First-principles data

* wurtzite AlN [P63mc], O on N's site next to a vacancy of Al, charge 0, spin 1, about Cs symmetry, nucleus: Al with 4 N at 1.83 to 1.92 Å, 4.54 Å from the atom with the most spin: r2SCAN on HSE06 geometries (remark: the isotropic part lacks core polarization) isotropic ²⁷Al HFCC -5.85 MHz, b(²⁷Al) = (A<sub>∥</sub> − A<sub>iso</sub>)/2 0.48 MHz
* corundum (Al<sub>2</sub>O<sub>3</sub>), O self-interstitial neighboring C at the Al position, charge +2, spin 1/2, about C1 symmetry, nucleus: Al with 6 O at 1.79 to 2.10 Å, 1.93 Å from the atom with the most spin: DD-PBE0 on HSE06 geometries (remark: the isotropic part lacks core polarization) isotropic ²⁷Al HFCC -14.6 MHz, b(²⁷Al) = (A<sub>∥</sub> − A<sub>iso</sub>)/2 1.03 MHz